First-principles data

DFT (r2SCAN) gives a Zn atom (neighbours O at 1.95, 1.96 and 2.01 Å; H at 1.64 Å; nearest metal Ga at 2.83 Å; 1.64 Å from the defect) at interstitial H (charge -1; as H on metal; nearest metals Zn at 1.7 Å, Ga at 1.7 Å, Ga at 3.1 Å, In at 3.4 Å and In at 3.4 Å) in non-crystalline InGaZnO₄ (remark: such values missed their lab check; a learned potential made the glass; usually not the lowest form at this charge; includes a lasting rearrangement of the glass) a ⁶⁷Zn C_Q of 20.9 MHz and an asymmetry parameter of the nuclear quadrupole interaction of 0.73. HSE06 on r2SCAN geometries gives a Zn atom (bonded to 4 O at 1.92 to 2.01 Å) in amorphous In-Zn oxide (In:Zn = 1:3) (defect-free, quenched sample 3) (remark: such values missed their lab check; a learned potential made the glass; the sign means little, as η is near 1) a ⁶⁷Zn C_Q of 14.1 MHz.